DFT results

At the r2SCAN meta-GGA level, tetragonal Mo3B2 [P4/mbm] shows a one-dimensional r.m.s. amplitude of vibration of molybdenum atoms at 0 K of 0.031 Å and a one-dimensional r.m.s. amplitude of vibration of boron atoms at 0 K of 0.056 Å.
According to r²SCAN+rVV10, Zr2SeS3 [Pmn21] has a one-dimensional r.m.s. amplitude of vibration of zirconium atoms at 0 K of 0.042 Å, a one-dimensional r.m.s. amplitude of vibration of selenium atoms at 0 K of 0.042 Å and a one-dimensional r.m.s. amplitude of vibration of sulfur atoms at 0 K of 0.050 Å.
At the r2SCAN meta-GGA level, rhombohedral LaSb5O12 [R-3m] shows a one-dimensional r.m.s. amplitude of vibration of lanthanum atoms at 0 K of 0.034 Å, a one-dimensional r.m.s. amplitude of vibration of antimony atoms at 0 K of 0.031 Å and a one-dimensional r.m.s. amplitude of vibration of oxygen atoms at 0 K of 0.057 Å.
According to r2SCAN meta-GGA, LiRhS2 [P-3m1] has a one-dimensional r.m.s. amplitude of vibration of lithium atoms at 0 K of 0.103 Å, a one-dimensional r.m.s. amplitude of vibration of rhodium atoms at 0 K of 0.033 Å and a one-dimensional r.m.s. amplitude of vibration of sulfur atoms at 0 K of 0.047 Å.
According to r2SCAN meta-GGA, cubic Ag3(SeO4)F [P-43m] has a one-dimensional r.m.s. amplitude of vibration of silver atoms at 0 K of 0.058 Å, a one-dimensional r.m.s. amplitude of vibration of selenium atoms at 0 K of 0.044 Å, a one-dimensional r.m.s. amplitude of vibration of oxygen atoms at 0 K of 0.074 Å and a one-dimensional r.m.s. amplitude of vibration of fluorine atoms at 0 K of 0.078 Å.
According to r²SCAN+rVV10, LaScSe3 [Pnma] has a one-dimensional r.m.s. amplitude of vibration of lanthanum atoms at 0 K of 0.038 Å, a one-dimensional r.m.s. amplitude of vibration of scandium atoms at 0 K of 0.047 Å and a one-dimensional r.m.s. amplitude of vibration of selenium atoms at 0 K of 0.042 Å.
According to r2SCAN meta-GGA, monoclinic BaSrBi2O6 [P21] has a one-dimensional r.m.s. amplitude of vibration of barium atoms at 0 K of 0.039 Å, a one-dimensional r.m.s. amplitude of vibration of strontium atoms at 0 K of 0.043 Å, a one-dimensional r.m.s. amplitude of vibration of bismuth atoms at 0 K of 0.029 Å and a one-dimensional r.m.s. amplitude of vibration of oxygen atoms at 0 K of 0.066 Å.
According to r2SCAN meta-GGA, orthorhombic Ru3Al2B2 [Cmmm] has a one-dimensional r.m.s. amplitude of vibration of ruthenium atoms at 0 K of 0.033 Å, a one-dimensional r.m.s. amplitude of vibration of aluminum atoms at 0 K of 0.046 Å and a one-dimensional r.m.s. amplitude of vibration of boron atoms at 0 K of 0.058 Å.
At the r2SCAN meta-GGA level, C15 Laves phase BaPd2 [Fd-3m] shows a one-dimensional r.m.s. amplitude of vibration of barium atoms at 0 K of 0.041 Å and a one-dimensional r.m.s. amplitude of vibration of palladium atoms at 0 K of 0.041 Å.
According to r2SCAN meta-GGA, Rb2CO3 [P21/c] has a one-dimensional r.m.s. amplitude of vibration of rubidium atoms at 0 K of 0.053 Å, a one-dimensional r.m.s. amplitude of vibration of carbon atoms at 0 K of 0.059 Å and a one-dimensional r.m.s. amplitude of vibration of oxygen atoms at 0 K of 0.076 Å.
According to r2SCAN meta-GGA, Sm2OSeF2 [P63/m] has a one-dimensional r.m.s. amplitude of vibration of samarium atoms at 0 K of 0.031 Å, a one-dimensional r.m.s. amplitude of vibration of oxygen atoms at 0 K of 0.053 Å, a one-dimensional r.m.s. amplitude of vibration of selenium atoms at 0 K of 0.040 Å and a one-dimensional r.m.s. amplitude of vibration of fluorine atoms at 0 K of 0.059 Å.
At the r2SCAN meta-GGA level, tetragonal NiPdGe [P4/nmm] shows a one-dimensional r.m.s. amplitude of vibration of nickel atoms at 0 K of 0.040 Å, a one-dimensional r.m.s. amplitude of vibration of palladium atoms at 0 K of 0.039 Å and a one-dimensional r.m.s. amplitude of vibration of germanium atoms at 0 K of 0.038 Å.
According to r²SCAN+rVV10, tetragonal MnFeS2 [P-4m2] has a one-dimensional r.m.s. amplitude of vibration of manganese atoms at 0 K of 0.050 Å, a one-dimensional r.m.s. amplitude of vibration of iron atoms at 0 K of 0.050 Å and a one-dimensional r.m.s. amplitude of vibration of sulfur atoms at 0 K of 0.054 Å.
At the r2SCAN meta-GGA level, Nb4CoP [P4/mcc] shows a one-dimensional r.m.s. amplitude of vibration of niobium atoms at 0 K of 0.034 Å, a one-dimensional r.m.s. amplitude of vibration of cobalt atoms at 0 K of 0.038 Å and a one-dimensional r.m.s. amplitude of vibration of phosphorus atoms at 0 K of 0.044 Å.
At the r2SCAN meta-GGA level, cubic Cu3N shows a one-dimensional r.m.s. amplitude of vibration of copper atoms at 0 K of 0.048 Å and a one-dimensional r.m.s. amplitude of vibration of nitrogen atoms at 0 K of 0.051 Å.
According to r2SCAN meta-GGA, tetragonal ordered Sr0.5Ca0.5F2 [P4/mmm] has a one-dimensional r.m.s. amplitude of vibration of strontium atoms at 0 K of 0.039 Å, a one-dimensional r.m.s. amplitude of vibration of calcium atoms at 0 K of 0.048 Å and a one-dimensional r.m.s. amplitude of vibration of fluorine atoms at 0 K of 0.062 Å.
At the r2SCAN meta-GGA level, orthorhombic Ba3Al2F12 [Pnnm] shows a one-dimensional r.m.s. amplitude of vibration of barium atoms at 0 K of 0.038 Å, a one-dimensional r.m.s. amplitude of vibration of aluminum atoms at 0 K of 0.045 Å and a one-dimensional r.m.s. amplitude of vibration of fluorine atoms at 0 K of 0.064 Å.
According to r²SCAN+U, Na3FeF6 [P21/c] has a one-dimensional r.m.s. amplitude of vibration of sodium atoms at 0 K of 0.068 Å, a one-dimensional r.m.s. amplitude of vibration of iron atoms at 0 K of 0.042 Å and a one-dimensional r.m.s. amplitude of vibration of fluorine atoms at 0 K of 0.069 Å.
At the r2SCAN meta-GGA level, TiO2-II [Pbcn] shows a one-dimensional r.m.s. amplitude of vibration of titanium atoms at 0 K of 0.040 Å and a one-dimensional r.m.s. amplitude of vibration of oxygen atoms at 0 K of 0.053 Å.
According to r2SCAN meta-GGA, K6CdO4 [P63mc] has a one-dimensional r.m.s. amplitude of vibration of potassium atoms at 0 K of 0.062 Å, a one-dimensional r.m.s. amplitude of vibration of cadmium atoms at 0 K of 0.040 Å and a one-dimensional r.m.s. amplitude of vibration of oxygen atoms at 0 K of 0.070 Å.
At the r2SCAN meta-GGA level, tetragonal Cr2Al [I4/mmm] shows a one-dimensional r.m.s. amplitude of vibration of chromium atoms at 0 K of 0.039 Å and a one-dimensional r.m.s. amplitude of vibration of aluminum atoms at 0 K of 0.047 Å.
At the r²SCAN+rVV10 level, SrCaAs2 [P-62m] shows a one-dimensional r.m.s. amplitude of vibration of strontium atoms at 0 K of 0.043 Å, a one-dimensional r.m.s. amplitude of vibration of calcium atoms at 0 K of 0.052 Å and a one-dimensional r.m.s. amplitude of vibration of arsenic atoms at 0 K of 0.044 Å.
According to r2SCAN meta-GGA, delta-Ni2Al3 [P-3m1] has a one-dimensional r.m.s. amplitude of vibration of nickel atoms at 0 K of 0.039 Å and a one-dimensional r.m.s. amplitude of vibration of aluminum atoms at 0 K of 0.050 Å.
According to r²SCAN+U, LaCrO4 [I41/amd] has a one-dimensional r.m.s. amplitude of vibration of lanthanum atoms at 0 K of 0.034 Å, a one-dimensional r.m.s. amplitude of vibration of chromium atoms at 0 K of 0.039 Å and a one-dimensional r.m.s. amplitude of vibration of oxygen atoms at 0 K of 0.065 Å.
At the r2SCAN meta-GGA level, cubic Cu2MnTe2 [F-43m] shows a one-dimensional r.m.s. amplitude of vibration of copper atoms at 0 K of 0.055 Å, a one-dimensional r.m.s. amplitude of vibration of manganese atoms at 0 K of 0.056 Å and a one-dimensional r.m.s. amplitude of vibration of tellurium atoms at 0 K of 0.039 Å.
According to r2SCAN meta-GGA, orthorhombic BaMn2O4(O2)2 [Fddd] has a one-dimensional r.m.s. amplitude of vibration of barium atoms at 0 K of 0.041 Å, a one-dimensional r.m.s. amplitude of vibration of manganese atoms at 0 K of 0.041 Å and a one-dimensional r.m.s. amplitude of vibration of oxygen atoms at 0 K of 0.062 Å.
At the r2SCAN meta-GGA level, RbBa2(N3)5 [P2/c] shows a one-dimensional r.m.s. amplitude of vibration of rubidium atoms at 0 K of 0.056 Å, a one-dimensional r.m.s. amplitude of vibration of barium atoms at 0 K of 0.042 Å and a one-dimensional r.m.s. amplitude of vibration of nitrogen atoms at 0 K of 0.075 Å.
At the r2SCAN meta-GGA level, Pr(SO4)Cl [P21/c] shows a one-dimensional r.m.s. amplitude of vibration of praseodymium atoms at 0 K of 0.035 Å, a one-dimensional r.m.s. amplitude of vibration of sulfur atoms at 0 K of 0.041 Å, a one-dimensional r.m.s. amplitude of vibration of chlorine atoms at 0 K of 0.054 Å and a one-dimensional r.m.s. amplitude of vibration of oxygen atoms at 0 K of 0.063 Å.
At the r²SCAN+U level, rhombohedral AlCrV2O6 [R3] shows a one-dimensional r.m.s. amplitude of vibration of aluminum atoms at 0 K of 0.043 Å, a one-dimensional r.m.s. amplitude of vibration of chromium atoms at 0 K of 0.036 Å, a one-dimensional r.m.s. amplitude of vibration of vanadium atoms at 0 K of 0.037 Å and a one-dimensional r.m.s. amplitude of vibration of oxygen atoms at 0 K of 0.051 Å.
At the r2SCAN meta-GGA level, Hf3Ni3As4 [I-43d] shows a one-dimensional r.m.s. amplitude of vibration of hafnium atoms at 0 K of 0.032 Å, a one-dimensional r.m.s. amplitude of vibration of nickel atoms at 0 K of 0.039 Å and a one-dimensional r.m.s. amplitude of vibration of arsenic atoms at 0 K of 0.037 Å.
According to r2SCAN meta-GGA, monoclinic Ga2TiO5 [C2/c] has a one-dimensional r.m.s. amplitude of vibration of gallium atoms at 0 K of 0.038 Å, a one-dimensional r.m.s. amplitude of vibration of titanium atoms at 0 K of 0.042 Å and a one-dimensional r.m.s. amplitude of vibration of oxygen atoms at 0 K of 0.054 Å.
According to r²SCAN+U, rhombohedral BiMgCo3O8 [R-3m] has a one-dimensional r.m.s. amplitude of vibration of bismuth atoms at 0 K of 0.027 Å, a one-dimensional r.m.s. amplitude of vibration of magnesium atoms at 0 K of 0.050 Å, a one-dimensional r.m.s. amplitude of vibration of cobalt atoms at 0 K of 0.032 Å and a one-dimensional r.m.s. amplitude of vibration of oxygen atoms at 0 K of 0.050 Å.